Computed values

compound  space group  system  functional  result
Y2CF2  P-3m1  (11-20) surface, 9.1 Å film  HSE03+SOC  calculated minimum direct band gap 1.451 eV
triclinic Sc$_4$BBr$_3$Cl$_2$  #2  -  HSE06  electronic DOS in a window of about ±0.4 eV centered on the Fermi energy 0.298 states/eV per atom